monoclinic In2Ga2AlAs4P [Cm] by r2SCAN meta-GGA → calculated energy gap 0.93 eV